Lu_W point defect in suspended monolayer 2H-WSe2; r2SCAN+rVV10 (remark: a lower bound, as the guest's own compounds aren't counted; not checked against measurements); E_form (neutral, W-rich, hcp Lu reservoir): -0.42 eV; E_form (neutral, Se-rich, hcp Lu reservoir): -2.04 eV